Crystal & Case & Method & Remark & Result \\
\hline
vapor-phase conversion of HfF4 and SiH2Cl2 into HfClF3 and SiH2ClF by exchange of ligands & - & ωB97X-D3(BJ) & - & Δ‡S at 298 K and 1 bar (singlet PES, referenced to separated reactants) -157.4 J/(mol K); ZPE correction to the singlet barrier height measured from the isolated reactants 3.8 kJ mol⁻¹ \\
insertion channel of the gas-phase SiH2 + SiCl4 reaction leading to SiH2ClSiCl3 & - & ωB97X-D3(BJ) & - & Δ‡S at 298 K and 1 bar (singlet PES, referenced to separated reactants) -143.7 J/(mol K); ZPE correction to the singlet barrier height measured from the isolated reactants 9.4 kJ mol⁻¹ \\
the gas-phase reaction Si(CH3)3(OCH3) + Si(OH)(OSiH3)3 → Si(OH)(CH3)3 + Si(OCH3)(OSiH3)3 & second reactant: a molecular model of a lone silanol; surface modeled: silica & ωB97X-D3(BJ) & - & Δ‡S at 298 K and 1 bar (singlet PES, referenced to separated reactants) -257.7 J/(mol K); ZPE correction to the singlet barrier height measured from the isolated reactants 13.0 kJ mol⁻¹ \\
gas-phase reaction SiCl(CH3)3 + cyclo[NHSiH2NHSiH2] → Si(CH3)3(cyclo[NSiH2NHSiH2]) + HCl & second reactant: a molecular model of a silazane ring of two Si; surface modeled: silicon nitride & ωB97X-D3(BJ) & a structure keeps a stray imaginary mode & Δ‡S at 298 K and 1 bar (singlet PES, referenced to separated reactants) -180.4 J/(mol K); ZPE correction to the singlet barrier height measured from the isolated reactants 9.5 kJ mol⁻¹ \\
the gas-phase protolysis MoOCl3 + HI → MoOCl2I + HCl & - & ωB97X-D3(BJ) & - & activation entropy at 298 K and 1 bar relative to the separated reactants on the doublet surface -156.3 J/(mol K); vibrational zero-point component of Δ‡H on the doublet PES referenced to the separated reactants -0.1 kJ mol⁻¹ \\
vapor-phase conversion of AlH(CH3)2 and SiH2Cl2 into AlH(CH3)Cl and SiH2ClCH3 by exchange of ligands & - & ωB97X-D3(BJ) & - & Δ‡S at 298 K and 1 bar (singlet PES, referenced to separated reactants) -191.4 J/(mol K); ZPE correction to the singlet barrier height measured from the isolated reactants 9.5 kJ mol⁻¹ \\
gas-phase reaction HfCl4 + B(OH)(OSiH3)2 → Hf(OB(OSiH3)2)Cl3 + HCl & second reactant: a molecular model of boron's hydroxyl; surface modeled: silica & ωB97X-D3(BJ) & another of the model's groups binds in the highest saddle, which may lie too low & Δ‡S at 298 K and 1 bar (singlet PES, referenced to separated reactants) -178.3 J/(mol K); ZPE correction to the singlet barrier height measured from the isolated reactants -11.0 kJ mol⁻¹ \\
vapor-phase conversion of TiI4 and SiCl4 into TiClI3 and SiCl3I by exchange of ligands & - & ωB97X-D3(BJ) & - & Δ‡S at 298 K and 1 bar (singlet PES, referenced to separated reactants) -165.8 J/(mol K); ZPE correction to the singlet barrier height measured from the isolated reactants 1.1 kJ mol⁻¹ \\